| Compound | Symmetry | Functional | Computed VBM–CBM gap [eV] |
|---|---|---|---|
| CsTl2TiBr6 | C2/m, monoclinic | hybrid DFT (HSE06) | 2.64 |
| Rh4Zn2GaGe | P4/mmm, tetragonal | DFT (r2SCAN) | 0.00 |
| LaInO3 | P63/mmc | GW (G0W0 from r2SCAN) | 3.95 |
| Li2AgScF6 | R3, rhombohedral | hybrid DFT (HSE06) | 5.38 |
| TlRh(SO4)2 | C2/m, monoclinic | hybrid DFT (HSE06) | 3.30 |
| RbBiH2F8 | P-1, triclinic | r2SCAN+rVV10 | 3.64 |
| BaSr2SbN | P4/mmm | r2SCAN+rVV10 | 0.00 |
| Li2CdZrSe4 | P2/m, monoclinic | hybrid DFT (HSE06) | 1.12 |
| CuCd2(AsO4)2 | P-1, triclinic | r2SCAN+U | 2.48 |
| GdSb2O4Cl | P4/mmm | hybrid DFT (HSE06) | 1.66 |
| Al2C | P-3m1, trigonal | hybrid DFT (HSE06) | 0.00 |
| Na3Ba3BiAs2 | P-62m | hybrid DFT (HSE06) | 1.32 |
| Cu2ZnIrO6 | R3, rhombohedral | hybrid DFT (HSE06) | 0.67 |
| TlIn(SeO4)2 | C2/m, monoclinic | hybrid DFT (HSE06) | 4.25 |
| La2SbTe3 | P4/nmm | hybrid DFT (HSE06) | 0.00 |
| Ce2TaMoN6 | P21/c, monoclinic | hybrid DFT (HSE06) | 0.00 |
| ordered SrSe0.75S0.25 | P2/c, monoclinic | r2SCAN+rVV10 | 2.62 |
| C23H18Ag2N12 | P1 | hybrid DFT (HSE06) | 3.57 |
| cesium hexafluorocobaltate(IV) | Fm-3m, cubic | hybrid DFT (HSE06) | 3.82 |
| KBaCrO4 | Pnma | hybrid DFT (HSE06) | 2.13 |
| Cs3Mn2Br2Cl5 | I4/mmm, tetragonal | r2SCAN+U+rVV10 | 4.48 |
| LaYAgZn | P4mm, tetragonal | DFT (r2SCAN) | 0.00 |
| C2HO2Br3 | C2/c, monoclinic | r2SCAN+rVV10 | 3.76 |
| Lu(IO3)3 | P21/c, monoclinic | hybrid DFT (HSE06) | 5.18 |
| Sr3FeMoO7 | I4mm | hybrid DFT (HSE06) | 1.34 |
| Cs3Sn2Br3Cl4 | Immm, orthorhombic | hybrid DFT (HSE06) | 1.39 |
| Ni2Mn3O8 | C2/m, monoclinic | hybrid DFT (HSE06) | 2.85 |
| LaYCu2Ge2 | P-3m1, trigonal | hybrid DFT (HSE06) | 0.00 |
| Ti19Se20 | P1 | DFT (r2SCAN) | 0.00 |
| C14H9Cl3N2 | P-1, triclinic | hybrid DFT (HSE06) | 4.40 |
| TlCm3O6 | Cmc21, orthorhombic | DFT (r2SCAN) | 0.58 |
| MgNiPdZn | I-4m2, tetragonal | DFT (r2SCAN) | 0.00 |